Calculated properties

A (101) slab of ZrNb3Cr2Mn6 (#8) was studied in DFT-r2SCAN, where its surface energy per unit area equals 2.36 J m⁻². Within r²SCAN+U, a (100) slab of La6Cr6O17 (#5) is found to have a surface energy per unit area of 1.39 J m⁻². A (0001) slab of LaHg2 (#191) was studied in DFT-r2SCAN, where its surface energy per unit area equals 0.83 J m⁻². Within r²SCAN+rVV10, a (010) slab of As2TeS2 (#9) is found to have a surface energy per unit area of 0.37 J m⁻². Within DFT-r2SCAN, a (010) slab of Hf3PtC2 (#12) is found to have a surface energy per unit area of 1.87 J m⁻². Within r²SCAN+rVV10, a (11-20) slab of Li3CaCuTe3 (#160) is found to have a surface energy per unit area of 0.53 J m⁻². The (11-3) surface of alpha-Na2PtO3 (C2/c) was studied in DFT-r2SCAN (remark: may be polar), where its surface energy per unit area equals 1.47 J m⁻². Within DFT-r2SCAN, a (032) slab of Ir2WO6 (#13) is found to have a surface energy per unit area of 1.74 J m⁻². A (013) slab of C13Sb2H2Br6 (#2) was studied in r²SCAN+rVV10, where its surface energy per unit area equals 0.15 J m⁻². The (010) surface of W2MnB2 (Cmmm) was studied in DFT-r2SCAN, where its surface energy per unit area equals 3.07 J m⁻². A (103) slab of CdIn2SnAs4 (#121) was studied in r²SCAN+rVV10, where its surface energy per unit area equals 0.74 J m⁻². A (0001) slab of Ca3Si4 (#176) was studied in DFT-r2SCAN, where its surface energy per unit area equals 0.87 J m⁻². Within DFT-r2SCAN, a (001) slab of BaFe2N2 (#72) (remark: may be polar) is found to have a surface energy per unit area of 1.01 J m⁻². Within r²SCAN+rVV10, the (010) surface of BiNi2MoO4NF2 (Cm) is found to have a surface energy per unit area of 0.67 J m⁻². A (312) slab of CuAl2-type FeGe2 was studied in DFT-r2SCAN, where its surface energy per unit area equals 1.23 J m⁻². Within DFT-r2SCAN, a (100) slab of Y2Zr2O7 (#8) is found to have a surface energy per unit area of 0.84 J m⁻². A (331) slab of Ba2AuAs (#225) was studied in DFT-r2SCAN, where its surface energy per unit area equals 0.54 J m⁻². A (11-23) slab of YPd4Ga3 (#146) was studied in DFT-r2SCAN, where its surface energy per unit area equals 1.14 J m⁻². A (131) slab of Mn3RuIr2Si3 (#38) was studied in DFT-r2SCAN, where its surface energy per unit area equals 1.80 J m⁻². Within DFT-r2SCAN, a (111) slab of Co5SiB2 (#140) is found to have a surface energy per unit area of 2.53 J m⁻². A (110) slab of VCo3Pd2 (#47) was studied in DFT-r2SCAN, where its surface energy per unit area equals 1.78 J m⁻². Within r²SCAN+rVV10, a (110) slab of Ba2CaTeO6 (#225) is found to have a surface energy per unit area of 1.43 J m⁻². A (012) slab of TaVS6 (#2) was studied in DFT-r2SCAN (remark: perhaps lowered by a distortion), where its surface energy per unit area equals 0.11 J m⁻². The (010) surface of K2Na2VMo3O12 (Cc) was studied in DFT-r2SCAN, where its surface energy per unit area equals 0.47 J m⁻².